Calculated properties

formula, case, functional, remark, result
amorphous ternary oxide containing indium and gallium in a mole ratio of 1 to 5, "O atom (bonded to 3 Ga; 3.07 Å from the defect) at interstitial H (charge -1; as a hydroxyl; nearest metals Ga at 2.3 Å, Ga at 2.7 Å, Ga at 2.7 Å, Ga at 2.7 Å and In at 2.8 Å)", HSE06 on r2SCAN geometries, "such values missed their lab check; a learned potential made the glass; metals trap two of the electrons, and in HSE06 such forms are almost never as stable as charge +1; includes a lasting rearrangement of the glass", nuclear quadrupole coupling constant C_Q of ¹⁷O 5.46 MHz
amorphous ternary oxide containing gallium and zinc in a mole ratio of 1 to 1, "O atom (bonded to 1 Ga and 2 Zn; 3.15 Å from the defect) at an O vacancy holding two H (charge 0; as two H on metals; the missing O was bonded to 1 Ga and 2 Zn; nearest metals Ga at 1.8 Å, Zn at 2.0 Å, Zn at 2.1 Å, Zn at 2.8 Å and Zn at 3.7 Å)", HSE06 on r2SCAN geometries, such values missed their lab check; a learned potential made the glass, nuclear quadrupole coupling constant C_Q of ¹⁷O 5.47 MHz
amorphous In-Zn oxide (In:Zn = 1:5), "O atom (bonded to 4 Zn at 1.95 to 2.01 Å), defect-free, quenched sample 6", r2SCAN with semicore states, such values missed their lab check; a learned potential made the glass, nuclear quadrupole coupling constant C_Q of ¹⁷O 1.37 MHz
amorphous In-Ga-Zn oxide (In:Ga:Zn = 3:2:1), "O atom (bonded to 1 In, 2 Ga and 1 Zn; 3.68 Å from the defect) at interstitial H (charge -1; as a hydroxyl; nearest metals Ga at 2.4 Å, In at 2.8 Å, Zn at 2.9 Å, Zn at 3.0 Å and Ga at 3.6 Å)", HSE06 on r2SCAN geometries, "such values missed their lab check; a learned potential made the glass; it may ionize in a larger cell; metals trap two of the electrons, and in HSE06 such forms are almost never as stable as charge +1; includes a lasting rearrangement of the glass", nuclear quadrupole coupling constant C_Q of ¹⁷O -2.93 MHz
am-Ga2O3, "O atom (bonded to 3 Ga; 3.06 Å from the defect) at interstitial H (charge -1; as a hydroxyl; nearest metals Ga at 2.4 Å, Ga at 2.4 Å, Ga at 2.6 Å, Ga at 2.6 Å and Ga at 2.6 Å)", LAK on r2SCAN geometries, such values missed their lab check; a learned potential made the glass; metals trap two of the electrons; includes a lasting rearrangement of the glass, nuclear quadrupole coupling constant C_Q of ¹⁷O 5.75 MHz
a-In–Ga–Zn–O with cation ratio In:Ga:Zn = 1:4:1, "O atom (bonded to 2 Ga and 1 Zn; 3.05 Å from the defect) at an O vacancy holding one H (charge -1; as H on metal; the missing O was bonded to 1 In, 2 Ga and 1 Zn; nearest metals Zn at 2.1 Å, In at 2.2 Å, Ga at 2.2 Å, Ga at 2.8 Å and Zn at 3.1 Å)", LAK on r2SCAN geometries, "such values missed their lab check; a learned potential made the glass; it may ionize in a larger cell; metals trap two of the electrons, and in HSE06 such forms are almost never as stable as charge +1", nuclear quadrupole coupling constant C_Q of ¹⁷O 5.29 MHz
amorphous ternary oxide containing indium and gallium in a mole ratio of 1 to 2, "O atom (bonded to 2 In and 1 Ga; 3.36 Å from the defect) at interstitial H (charge +1; as a hydroxyl; nearest metals Ga at 2.6 Å, Ga at 2.6 Å, Ga at 2.7 Å, Ga at 3.1 Å and In at 3.3 Å)", LAK on r2SCAN geometries, such values missed their lab check; a learned potential made the glass; includes a lasting rearrangement of the glass, nuclear quadrupole coupling constant C_Q of ¹⁷O 5.01 MHz
a-In–Ga–Zn–O with cation ratio In:Ga:Zn = 2:1:3, "O atom (of a hydroxyl; neighbours Zn at 2.06 Å (which has 4 O), In at 2.28 Å (5 O), In at 2.38 Å (5 O); H at 0.981 Å; 0.98 Å from the defect) at interstitial H (charge +1; as a hydroxyl; nearest metals Zn at 2.4 Å, In at 2.7 Å, In at 2.7 Å, Zn at 2.9 Å and Zn at 3.0 Å)", LAK on r2SCAN geometries, such values missed their lab check; a learned potential made the glass, nuclear quadrupole coupling constant C_Q of ¹⁷O -6.01 MHz; electric-field-gradient (EFG) asymmetry η 0.48
amorphous ternary oxide containing indium and zinc in a mole ratio of 1 to 2, "O atom (bonded to 2 In and 2 Zn; 3.55 Å from the defect) at interstitial H (charge -1; as a hydroxyl; nearest metals Zn at 2.5 Å, In at 2.8 Å, Zn at 2.9 Å, Zn at 3.1 Å and In at 3.1 Å)", LAK on r2SCAN geometries, "such values missed their lab check; a learned potential made the glass; it may ionize in a larger cell; metals trap two of the electrons, and in HSE06 such forms are almost never as stable as charge +1", nuclear quadrupole coupling constant C_Q of ¹⁷O -2.24 MHz
a-In–Ga–Zn–O with cation ratio In:Ga:Zn = 1:2:1, "O atom (bonded to 2 Ga and 1 Zn; 2.66 Å from the defect) at an O vacancy holding two H (charge +2; as one H on metal and a hydroxyl; the missing O was bonded to 2 In, 1 Ga and 1 Zn; nearest metals Zn at 2.0 Å, In at 2.2 Å, In at 2.3 Å, Ga at 2.5 Å and In at 3.4 Å)", LAK on r2SCAN geometries, such values missed their lab check; a learned potential made the glass, nuclear quadrupole coupling constant C_Q of ¹⁷O 4.27 MHz
amorphous ternary oxide containing indium and gallium in a mole ratio of 1 to 1, "O atom (bonded to 3 In at 2.15 to 2.29 Å), non-defective cell, melt-quench realization 8", r2SCAN with semicore states, such values missed their lab check; a learned potential made the glass, nuclear quadrupole coupling constant C_Q of ¹⁷O 3.57 MHz
amorphous Ga-Zn oxide (Ga:Zn = 5:1), "O atom (bonded to 3 Ga at 1.85 to 1.87 Å), defect-free, quenched sample 8", r2SCAN with semicore states, such values missed their lab check; a learned potential made the glass, nuclear quadrupole coupling constant C_Q of ¹⁷O 6.01 MHz
amorphous In-Zn oxide (In:Zn = 5:1), "O atom (bonded to 3 In and 1 Zn at 1.98 to 2.23 Å), defect-free, quenched sample 4", r2SCAN with semicore states, such values missed their lab check; a learned potential made the glass, nuclear quadrupole coupling constant C_Q of ¹⁷O -2.12 MHz
a-In–Ga–Zn–O with cation ratio In:Ga:Zn = 3:1:1, "O atom (bonded to 4 In at 2.11 to 2.61 Å), non-defective cell, melt-quench realization 7", r2SCAN with semicore states, such values missed their lab check; a learned potential made the glass, nuclear quadrupole coupling constant C_Q of ¹⁷O 3.96 MHz
amorphous ternary oxide containing indium and gallium in a mole ratio of 2 to 1, "O atom (bonded to 4 In; 2.73 Å from the defect) at an O vacancy holding two H (charge +2; as one H on metal and a hydroxyl; the missing O was bonded to 4 In; nearest metals In at 2.1 Å, In at 2.2 Å, In at 2.5 Å, In at 2.6 Å and Ga at 3.6 Å)", LAK on r2SCAN geometries, such values missed their lab check; a learned potential made the glass, nuclear quadrupole coupling constant C_Q of ¹⁷O -2.65 MHz
amorphous ternary oxide containing indium and zinc in a mole ratio of 1 to 3, "O atom (bonded to 1 In and 3 Zn; 3.64 Å from the defect) at an O vacancy (charge +2; the missing O was bonded to 1 In and 3 Zn; nearest metals Zn at 2.2 Å, Zn at 2.4 Å, Zn at 2.4 Å, In at 2.6 Å and Zn at 3.1 Å)", LAK on r2SCAN geometries, such values missed their lab check; a learned potential made the glass, nuclear quadrupole coupling constant C_Q of ¹⁷O -3.43 MHz